Computed values

HSE06+D3(BJ) predicts that a neutral Pt vacancy (site 1 of 2) in Ta2TiPt2Se10 (P1) (30-atom cell, from the pure elements) (remark: doubtful: it includes the strain energy of another functional's geometry) has an E_form of 2.9 eV.
optB88-vdW predicts that a neutral Hf antisite on the Mo site in hafnium molybdenum antimonide (HfMoSb) (I4/mmm) (vs. pure elements, 30 atoms/cell) (remark: doubtful: it includes the strain energy of another functional's geometry) has an E_form of 0.2 eV.